DFT results

Formula; Symmetry; Case; Method; Calculated bandgap [eV]
VRh3; Pm-3m; +2.4% uniaxial strain along [001], other dimensions held; HISS; 0.0
B20 PdAl; -; -; HSE06; 0.0
In₂Al₃P₅; I4̄m2; -; revPBE0; 3.0
Zr₃NbAg₂; P4/mmm; at the lattice parameters of Zr₃NbPd₂; HSE06; 0.0
LaRh₂AsP; I4mm; -; HSE12s+SOC; 0.0
Bi₂WO₆; Aea2; at 4 gigapascals; DD-PBE0+SOC; 3.1
Ba₄Te₃S; Pm3̄m; -; HSE12; 2.7
B₇P₂As₃Sb₂; R3m; +3.6% (112̄0) biaxial strain; TASK; 0.3